compound & space group & case & method & remark & result \\
\hline
Zn2PtAg & No. 47 & - & HSE06 hybrid DFT & - & density of states N(E) averaged over approximately EF ± 0.2 eV 0.251 states/eV per atom; mean magnitude of the group velocity on the Fermi surface 11.21 10⁵ m/s \\
MgScCu2 & No. 225 & +1% isotropic strain within the (111) plane & DFT-LDA & - & density of states N(E) averaged over approximately EF ± 0.2 eV 0.730 states/eV per atom; mean magnitude of the group velocity on the Fermi surface 4.675 10⁵ m/s \\
TiW6Ga & No. 38 & - & r2SCAN meta-GGA & doubtful: the average over energy may be far from the value at the Fermi level itself, and can even change the other way & density of states N(E) averaged over approximately EF ± 0.2 eV 0.634 states/eV per atom \\
CaCuO2 & No. 123 & [100] axis strained by +2%, remaining dimensions unchanged & MS-PBEl & - & density of states N(E) averaged over approximately EF ± 0.2 eV 0.179 states/eV per atom; mean magnitude of the group velocity on the Fermi surface 6.733 10⁵ m/s; E(ε) − E(0) 3.444 meV per atom; applied uniaxial stress (σ > 0 for tension) 5.278 GPa \\